{"formula": "La₂MgBi₄", "sg": "P4̄m2, tetragonal", "xc": "r2SCAN+rVV10", "formation energy [eV atom⁻¹]": -0.81}
{"formula": "Ti2PtAl", "sg": "F-43m", "xc": "r²SCAN", "average QTAIM atomic volume of Ti [Å³]": 11.5, "average QTAIM atomic volume of Pt [Å³]": 29.5, "average QTAIM atomic volume of Al [Å³]": 9.6}
{"formula": "Ba₃SrNb₂O₉", "sg": "P6₃/mmc, hexagonal", "xc": "r²SCAN", "mh (∥ ab) [m0]": 2.1}
{"formula": "KHo(SO4)2·H2O", "sg": "P21/c", "xc": "r2SCAN shifted to the HSE06 gap", "remark": "4f levels left out", "direct-transition absorption onset at α = 1 × 10⁴ cm⁻¹ [eV]": 7.91, "calculated excess of the optical onset over the energy gap [eV]": 0.28, "direct-transition absorption onset at α = 10 × 10⁴ cm⁻¹ [eV]": 8.69, "direct contribution to the absorption coefficient at 589 nm [per μm]": 0.00, "ideal PCE at 0.5 μm absorber thickness (direct transitions only) [%]": 0.0}
{"formula": "Ca₂Co₂CP₂", "sg": "C2/m, monoclinic", "xc": "r²SCAN", "magnitude of the Co quadrupole coupling constant [MHz]": 32.5, "highest Co NQR frequency [MHz]": 6.97, "carbon electric field gradient (Vzz) [×10²¹ V/m²]": -3.35, "C quadrupolar asymmetry parameter ηQ": 0.02, "phosphorus electric field gradient (Vzz) [×10²¹ V/m²]": 3.05, "P quadrupolar asymmetry parameter ηQ": 0.64}
{"formula": "AsS₂", "sg": "C2, monoclinic", "xc": "r2SCAN+rVV10", "ratio of bulk modulus to shear modulus": 2.09, "P-wave velocity VP [km s⁻¹]": 3.21, "transverse elastic wave velocity vt [km s⁻¹]": 1.73, "Debye-averaged speed of sound [km s⁻¹]": 1.94, "ΘD [K]": 201, "κ_min [W/m·K]": 0.45}
{"formula": "Ru₄Ir₅", "sg": "I4/mmm, tetragonal", "xc": "r²SCAN", "bulk elastic modulus [GPa]": 363}
{"formula": "SrMgSb₂", "sg": "Pnma, orthorhombic", "xc": "r2SCAN+rVV10", "second-order elastic constant C11 [GPa]": 60.2, "second-order elastic constant C12 [GPa]": 17.4, "second-order elastic constant C13 [GPa]": 18.6, "second-order elastic constant C22 [GPa]": 92.7, "second-order elastic constant C23 [GPa]": 20.9, "second-order elastic constant C33 [GPa]": 80.7}